Simulation summary

GdFe2B2 (space group I4/mmm), (100) facet, 5.4 Å film; HISS; work function 3.7 eV
K2P3 (space group Fddd), point defect Ba(K) (8-fold site), 1 in 16; HSE; calculated widest gap near the Fermi level 1.292 eV; calculated gap between filled and empty levels 0.000 eV